Simulation summary

Within r²SCAN+rVV10 on rescaled rev-vdW-DF2 geometries, Pd_Al in RuAl(100) (Al termination, depth 2.8 Å) (remark: the same calculation in rev-vdW-DF2 missed its lab check on pure metals) is found to have a ΔE_sub (Pd from Pd(s), Al to Al(s)) of 2.27 eV and an E_seg (vs. equivalent site 5.8 Å deep, negative when this site is preferred) of -0.24 eV.
Within rev-vdW-DF2, adsorbed TiF3 on the Si termination of C49-TiSi2(021) (indexed with a < c < b) (remark: the surface itself rearranges) is found to have a shortest Ti–Si bond length between adsorbate and surface of 2.53 Å, a shortest titanium-titanium bond from adsorbate to surface of 3.07 Å, a shortest F–Ti bond length between adsorbate and surface of 1.98 Å and a max. Ti-F bond length (adsorbate) of 2.00 Å.
A freestanding (110) thin film (t = 2.29 nm) of Rh (No. 225) (17 ML thick) was studied in RPBE on rescaled r²SCAN geometries (remark: functionals differ widely on its moments), where its Fermi-level DOS per atom equals 1.58 states/(eV atom).
halite-structured AlN with a cation-site Zn occupancy of 2.08% and an anion-site O occupancy of 2.08% (σ = 0, single SQS configuration, Al47ZnN47O) was studied in r²SCAN+rVV10, where its volume/cation equals 16.48 Å³.
Within HISS, oxygen vacancy in 5:1:6 amorphous In-Ga-Zn oxide (In:Ga:Zn cation ratio) (site-averaged) (remark: a learned potential made the glass; not checked against measurements) is found to have a lowest vacancy hopping barrier for a single hop in the +2 charge state of 0.59 eV.
The H–N complex (H_i–N_O) in sapphire (Al2O3) (charge +1, spin 1/2, about C1 symmetry, nucleus: Al with 5 O at 1.78 to 1.99 Å and 1 N at 2.22 Å, 2.22 Å from the atom with the most spin) was studied in PBEsol on HSE06 geometries, where its e²qQ/h of ²⁷Al equals 3.90 MHz and its integrated spin magnetization in the atom's Voronoi volume equals 0.008 electrons.
The reaction O-[C5H13O2Si]* + MoO2Cl2 → O-MoOCl2(O[C5H13O2Si])* at a full inhibitor layer of trimethoxy(propyl)silane (bound by Si(nPr)(OMe)3 + H* → SiC5H13O2* + CH4O; 2.0 per nm²) on amorphous TiO2 with 4.1 OH per nm² (1.46 nm² cell, gas at 10 Pa) was studied in transition-state theory on HSE06-D3(BJ)//r²SCAN+rVV10 (remark: not checked against measurements; an unconfirmed saddle; one patch of a glass that a learned potential made; with estimated vibrations), where its log10 k_fwd (k_fwd in s⁻¹, adsorbed reactant) at 400 °C equals -3.4.
Within rev-vdW-DF2//r²SCAN+rVV10, the reaction N-TaCl4* + NH3 → N-TaCl3(NH2)* + HCl (co-reactant's ligand exchange; following N-H* + TaCl5 → N-TaCl4* + HCl; the grafted Ta is bonded to one N of the surface; one surface proton has also moved) on (0001) surface of β-Si3N4 covered by 6.0 NH2 and 6.0 NH per nm² (surface cell area 1.50 nm²) (remark: r2SCAN+rVV10 missed its lab check on barriers; the saddle may be that of another motion) is found to have an energy barrier measured from the adsorbed state of 1.07 eV, a ΔE‡ measured from the infinitely separated reactants of 0.26 eV and a reverse activation barrier with an intermediate as starting state of 0.42 eV.
Within DFT (r2SCAN), 4H-SiC (P63mc) at a substitutional Sb doping level of 3.8×10²⁰/cm³ (0.781% of Si lattice sites) (r2SCAN cell dimensions of the dopant-free crystal, periodic neutral dopants, h site 4-fold coordinated by C, local point group 3m, spin-orbit effects excluded) (remark: not checked against measurements; another form is close in energy, and other methods may prefer it) is found to have a VBM energy of the doped crystal relative to the pristine VBM, after alignment at the host cores of -0.016 eV, a spectral weight retained by the valence band edge of 100 %, a VBM weight on Sb of 0.2 %, a ΔE_C on doping (host-core aligned) of -0.040 eV, a conduction-band-edge spectral weight after doping of 96 % and a Sb share of the CB edge of 4.2 %.
The reaction HfI4 → HfI3* + I* at a full inhibitor layer of ethanol (bound by EtOH → C2H5O* + ½ H2; 4.7 per nm²) on clean Cu(111) (1.48 nm² surface unit cell) was studied in r²SCAN+rVV10 (remark: not checked against measurements; from a constrained structure, not a true saddle; includes a rearrangement of the surface; the inhibitors move aside, over an unknown barrier), where its transition-state level, with the zero of energy at the separated reactants equals -1.32 eV and its ΔE_TS, inhibited minus uninhibited surface, each at its best site equals 1.31 eV.
Within r²SCAN+rVV10//rev-vdW-DF2, the Langmuir–Hinshelwood step N(CH3)2* + HCOOH* → HN(CH3)2* + HCOO* on Mo(111) (remark: not checked against measurements) is found to have an energy change of the surface reaction, each species adsorbed on its own of -0.42 eV.
Within r²SCAN+rVV10, the band of the Si-O stretch of OH bonded to Si (mixed with the bend of OH bonded to Si; motion of the slab's own bonds; one mode per cell) at the reacting site before the step O-H* + O-Hf(NEtMe)3* → (O)2Hf(NEtMe)2* + HNEtMe (earlier: Hf(NEtMe)4 binds at O-H and loses NEtMe as HNEtMe) on SiO2 (amorphous, surface OH: 4.1 nm⁻²) (1.5 nm² supercell) (remark: not checked against measurements; one small patch, and a learned potential made the glass) is found to have a per-cell infrared absorption intensity for light polarized normal to the surface of 15 km/mol.
the binding of Cl⁻ to [HfCl5(H2O)]⁻ in water to give [HfCl6]²⁻ and H2O was studied in r²SCAN-D4/SMD//B3LYP-D4 with 12 explicit outer waters (remark: the same calculation in ωB97M-V/SMD missed its lab check; the method's mean absolute error on like measurements is 1.9 log units), where its log₁₀ K_bind (25 °C) equals -8.2.
Within ωB97M-V//ωB97X-D3(BJ), the gas-phase dissociative electron attachment e⁻ + SiBr(OMe)3 → SiBr(OMe)2 + OCH3⁻ (remark: not checked against measurements) is found to have a thermochemical threshold at 0 K of 3.74 eV.
the aqueous-phase ligand substitution [Mn(H2O)6]²⁺ + C2H3O2⁻ → [Mn(C2H3O2)(H2O)4]⁺ + 2 H2O (ligand, in any protonation state: acetate) was studied in r²SCAN-D4/SMD//B3LYP-D4 with no outer waters (remark: the same calculation in ωB97M-V/SMD missed its lab check; the method's mean absolute error on like measurements is 8.8 log units), where its log₁₀ K_bind (25 °C) equals 6.9.
Within r²SCAN with semicore states, a Zn atom (bonded to 4 O at 1.90 to 2.06 Å) (the higher in coupling of 2 such) in amorphous Ga-Zn oxide (Ga:Zn = 1:5) (defect-free, quenched sample 1) (remark: such values missed their lab check; a learned potential made the glass) is found to have an electric quadrupole interaction constant C_Q(⁶⁷Zn) of 29.1 MHz.